Simulation summary

PBE0-D3(BJ)/SMD//B3LYP-D4 gives the Si-H bond of Si(OSiH3)(SiH3)2-H, a model cluster for native silicon oxide, oxidized by aqueous H2O2 with added HCl (3 further explicit H2O molecules, [etchant] 1 M, preassociated, alternative path, one-step oxidation pathway) (remark: this method missed its lab check) a Gibbs energy barrier at 25 °C (largest rise from the reactants or any minimum reached first) of 109.3 kJ/mol.